First-principles data

the gas-phase dissociative ionization e⁻ + ZrCl(NH2)3 → Zr(NH2)3 + Cl⁺ + 2 e⁻ by PBE0-D3(BJ)//ωB97X-D3(BJ) (remark: not checked against measurements) -> thermodynamic threshold (T = 0 K) 18.14 eV
nonpolar o-phase (Pbcn) HfO₂ (011) film with 5 layers of metal ions and vacuum on both sides, pristine surface, indexed using lattice parameters 4.9, 5.7 and 5.2 Å by HSE06 on r2SCAN+rVV10 geometries (remark: not checked against measurements; it may have no barrier to the lower form; only metastable) -> specific surface energy (mean of both faces) 1.76 J m-2, relative energy ΔE referenced to monoclinic P21/c bulk 897.0 meV per cation, unsigned vacuum potential jump ΔV_vac between opposite faces 0.00 eV
the gas-phase dissociative ionization e⁻ + SnHBr → SnH + Br⁺ + 2 e⁻ by B2GP-PLYP-D3(BJ)//ωB97X-D3(BJ) (remark: not checked against measurements) -> thermodynamic threshold (T = 0 K) 15.00 eV
gas-phase dissociation SnH3Et⁺ (in loosely held pieces) → SnH3⁺ + C2H5 by ωB97M-V//ωB97X-D3(BJ) (remark: not checked against measurements) -> dissociation energy at 0 K 1.74 eV
amorphous InGaZnO4, O atom (neighbours Ga at 1.83 Å (which has 4 O), Zn at 2.07 Å (5 O), In at 2.25 Å (6 O)), defect-free, quenched sample 5, 1 eV broadening, energy scale calibrated to ZnO's measured peak by r2SCAN with a full core hole (remark: such values missed their lab check; a learned potential made the glass) -> X-ray absorption onset E_onset at the O K edge (0.25 Mb criterion) 531.61 eV, centroid energy of the O K-edge absorption spectrum between 528 and 548 eV 538.05 eV, energy of the 1st of 3 peaks in the oxygen K-edge X-ray absorption spectrum 533.5 eV, O K-edge XAS peak position (peak 2 of 3) 540.3 eV, O K-edge absorption peak energy (3rd of 3 peaks) 546.4 eV
amorphous Si3N4 with 4.3 NH2 and 4.3 NH per nm², reaction MoO2Br2 → MoO2Br2* (in which the surface's Si-N bond parts) at a full inhibitor layer of acetic acid (bound by AcOH + NH2* → C2H3O2* + NH3; 4.3 per nm²), less one molecule per cell,, 1.16 nm² cell by r2SCAN+rVV10 (remark: one patch of a glass that a learned potential made; the slab has a lower form) -> TS bond length of the reacting O–Si pair 1.82 Å, TS bond length of the reacting Si–N pair 2.17 Å, TS bond length of the reacting Mo–N pair 2.09 Å
GaN(10-10), with one NH2 on each top Ga and one H on each top N, etch step *NH + HCl(g) → Cl (on 1 Ga) + *NH-H (HCl splitting its H-Cl bond), 0.99 nm² cell by transition-state theory on HSE06-D3(BJ)//r2SCAN+rVV10 (remark: not checked against measurements; a barrierless path may exist; a higher saddle may lie on the way; the saddle covers only a later part of the step) -> log₁₀[r(1 Torr, 25 °C)/s⁻¹] for reaction from the gas phase (r per free site) -18.0, log₁₀[r(1 Torr, 250 °C)/s⁻¹] for reaction from the gas phase (r per free site) -9.3, log₁₀[r(1 Torr, 600 °C)/s⁻¹] for reaction from the gas phase (r per free site) -4.6
bismuth cluster containing 2 atoms, supported on tungsten(110), lowest-energy structure found, unreacted with the surface by RPBE (remark: the same calculation in r2SCAN+rVV10 missed its lab check) -> energy per atom to break the cluster up completely into isolated adatoms on the surface -0.07 eV, dissociation energy for loss of one atom as an isolated adatom -0.13 eV, mean adsorption energy per atom relative to free atoms (positive = exothermic) 3.71 eV
hydrogen interstitial (H_i) in a-In-Ga-Zn-O with In:Ga:Zn = 4:2:3, site average, O bonded to 1×Ga + 3×Zn by DFT (r2SCAN) (remark: a learned potential made the glass; not checked against measurements) -> ΔE relative to the O-site average, q = +1 0.13 eV
aqueous acid attack by H₃O⁺ on cluster-modeled low-k organosilicate (SiF₃-CH₃) with hydrolytic Si-C bond rupture, 1 further explicit water, etchant at 1 mol/L, associative path by DLPNO-CCSD(T)/CBS//B3LYP-D4 plus ωB97M-V/SMD solvation (remark: this method missed its lab check; a structure keeps a stray imaginary mode; with so few waters the separated reactants lie too high, so the etchant seems too reactive) -> Gibbs free energy change from the separated reactants to the product complex at 25 °C -15.3 kJ/mol
pristine Cu₂O(111), ordered monolayer of the amine C18H39N (R-NH2 → RNH2*, R = octadecyl) by BEEF-vdW on rev-vdW-DF2 geometries (remark: this kind of calculation missed its lab check; a non-stoichiometric surface may be more stable; at one density or more, not every molecule is bonded to the surface; at one density or more, includes a rearrangement of the surface) -> energetically most favourable coverage on a per-molecule basis, of 3.23 and 4.84 3.23 molecules/nm²
an isolated pair of neutral Zr and I atoms, lowest electronic state found, relative to the separate atoms by scalar-relativistic PBE0 (remark: not checked against measurements) -> pair interaction energy at an interatomic distance of 2.4 Å -3.042 eV
hydroxylated α-Al₂O₃(0001) with a bridging OH density of 15.3 nm⁻², band of the O-H stretch of hydrogen-bonded OH bonded to two Al and Hf (2 modes per cell) at the reacting site before the step O-HfCl3* + H2O → O-HfCl2(OH)* + HCl (earlier: HfCl4 binds at O-H and loses Cl as HCl), cell area 1.4 nm² by r2SCAN+rVV10 (remark: such values missed their lab check in r2SCAN+rVV10; rough for a hydrogen-bonded group) -> Morse-corrected vibrational frequency 3158 cm^-1
clean TiN(100) surface, surface Ti atom (bonded to 5 N, and to O of the adsorbate; 0.1 Å below the adsorbate-free surface's top heavy atom) beside intact adsorbed H2O, surface coverage 0.86 nm⁻² by PBEsol ΔSCF on r2SCAN+rVV10 geometries (remark: its lab check passed, but had no case like this) -> Ti 2p3/2 CLS relative to the substrate component 0.11 eV
RP Sr₃Ti₂O₇, (001) film at +2% biaxial strain, space group Fmm2, the ideal Ruddlesden-Popper cell's axes a ≤ b by PBEsol on r2SCAN+rVV10 geometries (remark: this method missed its lab check; functionals give different space groups) -> aa component of the electronic dielectric tensor 5.32, ε^∞_bb 5.32, c-axis electronic dielectric constant 5.24
Si-site-doped SiGe (F-43m) with 2.2×10²⁰ Al atoms per cm³ (0.926% of that sublattice), ordered alloy, periodically repeated neutral dopants, lattice constants fixed at the undoped r2SCAN values, no SOC by DFT (r2SCAN) (remark: the same calculation in HSE06 missed its lab check) -> computed shift in band-gap energy when the undoped host is given as many holes, balanced by a uniform negative background charge 0.005 eV, optical effective mass of the undoped host with the same number of holes in a jellium background 0.288 mₑ, bare plasma energy of the undoped host with the same number of holes in jellium 1.02 eV
one He atom on free-standing pristine monolayer 1T-HfS2 by transition-state theory on r2SCAN+rVV10 (remark: not checked against measurements; bonds of the sheet break open; rough, by a factor of ten or more; no tunnelling) -> log₁₀ of the per-pore translocation rate in s⁻¹ from gas at 25 °C and 1 bar -53.1, log10 of the pre-exponential factor in s⁻¹ for permeation per pore from the gas at 1 bar and 25 °C 5.9, log₁₀ of the per-pore translocation rate in s⁻¹ from gas at 400 °C and 1 bar -19.8, log10 of the pre-exponential factor in s⁻¹ for permeation per pore from the gas at 1 bar and 400 °C 6.4
clean ruthenium (0001) surface, reaction HfCp(NMe2)3 → C11H22HfN3* + H* (by C-H scission; HfCp(NMe2)3 = (cyclopentadienyl)tris(dimethylamido)hafnium) at a full inhibitor layer of N,N-dimethylaniline (bound by PhNMe2 → C8H10N* + ½ H2; 1.9 per nm²), surface cell area 1.57 nm², p = 10 Pa by transition-state theory on optB88-vdW//r2SCAN+rVV10 (remark: not checked against measurements; a product has no bond to the surface, and might desorb; with estimated vibrations) -> log10(k_rev/s⁻¹) at 250 °C 7.9
(110)-oriented silicon with hydrogen surface termination outside the reaction site, band of the Si-H stretch of SiH bonded to three Si (one mode per cell) at the reacting site before the step SbH3(g) → SbH2* + H* (at two bonded surface atoms (bare Si and bare Si)), cell area 1.3 nm² by DFT-PBEsol (remark: not checked against measurements; rough, from few k-points) -> IIR per cell (in-plane, x + y) 68 km/mol
In₂O₃ in the amorphous state, In atom (bonded to 5 O; 3.82 Å from the defect) at an O vacancy holding one H (charge +1; as H on metal; the missing O was bonded to 4 In; nearest metals In at 1.8 Å, In at 2.6 Å, In at 2.6 Å, In at 3.6 Å and In at 3.6 Å) by DFT (r2SCAN) (remark: not checked against measurements; a learned potential made the glass; includes a lasting rearrangement of the glass; without the cell's charged background, about 0.2 eV higher per unit of positive charge; with the core hole its sign may differ) -> In 1s XPS binding energy shift (initial-state approximation) referenced to the mean of all In sites in the defect-free film 0.05 eV, In 1s binding energy shift in the initial-state approximation, relative to the same atom without the defect -0.04 eV
Mo on Hf's site in a stack of monoclinic HfO2(010) between Mo(110) electrodes with 5.6 more O per nm², site in the monoclinic-phase HfO₂ film with 7 O bonds, 10.5 Å from the electrode's outermost plane at interface 2, 9.4×10¹³ cm⁻² by DFT (r2SCAN) (remark: one site in one model; not checked against measurements) -> formation energy at the electrode's Fermi level (against bcc Mo and hcp Hf) 5.81 eV
alpha-quartz SiO2 (space group P3221), Au on Si's site, charge -2, spin 1/2, about C1 symmetry, nucleus: Au with 4 O at 1.97 to 2.38 Å, part of the defect and with the most spin by r2SCAN on HSE06 geometries (remark: transition-metal guests' couplings missed their lab check; the orbital term is left out, and may be large) -> ¹⁹⁷Au Fermi contact term a_iso 514 MHz, gold-197 anisotropic hf parameter b (A∥ = a + 2b) 16.2 MHz
fragmentation of an isolated WCl₅(NCO) molecule into WCl₅⁻ and NCO upon electron attachment by ωB97M-V//ωB97X-D3(BJ) (remark: not checked against measurements; far from the other functionals) -> thermodynamic threshold (T = 0 K) -1.25 eV
gas-phase dissociative electron attachment e⁻ + AlMe3(CO) → AlMe2(CO) + CH3⁻ by r2SCAN-D4//ωB97X-D3(BJ) (remark: not checked against measurements) -> thermodynamic threshold (T = 0 K) 2.74 eV
gas-phase reaction Zr2F8 → 2 ZrF4 by optB88-vdW//PBE0-D3(BJ) (remark: not checked against measurements) -> dissociation enthalpy ΔH_diss at 298 K 80.6 kJ/mol
SiCl2I adsorbed on Mo/Si-terminated tetragonal MoSi2(110) by rev-vdW-DF2 (remark: this method missed its lab check) -> formation energy relative to HCl(g), SiH₄(g), HI(g) and H₂(g) -4.48 eV
twin boundary on the (110) plane of β-Ga₂O₃ by DFT (r2SCAN) (remark: not checked against measurements; a lower structure may exist) -> work of separation relative to the crystal's relaxed free surfaces 2.28 J m-2
wurtzite BeO (space group P63mc) by hybrid DFT (HSE06) -> d_Be–O (3 nearest O) 1.64 Å, Be–O stretching force constant for the 3 nearest O neighbors 5.5 eV/Å², Be–O distance (4th nearest O atom) 1.65 Å, k_stretch(Be–O) for the 4th nearest O 5.1 eV/Å²
AbbA BccB-stacked parallel InSe bilayer, +4% equibiaxial strain, bottom-up stacking notation, uppercase anions by optB86b-vdW (remark: not checked against measurements; sensitive to the choice of valence shells) -> spacing of the atomic planes bounding the van der Waals gap 2.912 Å
complex of one oxygen vacancy and 2 hydrogen atoms near the a-Al₂O₃/a-InGaZnO₄ interface, 1.6 Å from interface 2 on the amorphous InGaZnO₄ side by DFT (r2SCAN) (remark: one site in one model; includes a wider rearrangement of the stack; a lower structure may be missing; the passivant doesn't stay bonded at the defect; a nearby site is lower; a lower state of another sort isn't counted; an unsure charge correction; not checked against measurements) -> Eb relative to 2 free H atoms (positive if bound), EF at the VBM of a-InGaZnO₄ 8.25 eV, total energy gain from adding 2 free H atoms, with the Fermi level in the middle of the gap of amorphous InGaZnO₄ 6.74 eV, binding energy of 2 H relative to free atoms (positive = bound), with the Fermi level at the conduction band minimum of amorphous InGaZnO₄ 5.23 eV
antipolar orthorhombic Pbca Hf₀.₅Zr₀.₅O₂ with a lanthanum cation fraction of 6.25% and a compensating oxygen-vacancy concentration of 1.56% of O sites, in-plane lattice fixed to the polar phase's (111) plane at -3% biaxial strain, most stable orientation of this phase, one Hf₁₅Zr₁₅La₂O₆₃ special quasirandom structure by DFT (r2SCAN) (remark: not checked against measurements) -> ΔE vs. polar Pca21 film 2.0 meV per formula unit
tantalum adatom on copper (110) by transition-state theory on RPBE with r2SCAN+rVV10's prefactor (remark: the same calculation in r2SCAN+rVV10 missed its lab check on barriers; the adatom is metastable, as it's lower once it enters or rearranges the surface; the prefactor is assumed, and may be tenfold off; only a scale, as the barrier is under 3 kT) -> surface-diffusion hop rate per path, lowest-barrier direction, 25 °C 5.6e+11 s⁻¹, surface-diffusion hop rate per path, lowest-barrier direction, 100 °C 8.1e+11 s⁻¹, surface-diffusion hop rate per path, lowest-barrier direction, 250 °C 1.2e+12 s⁻¹, surface-diffusion hop rate per path, lowest-barrier direction, 400 °C 1.5e+12 s⁻¹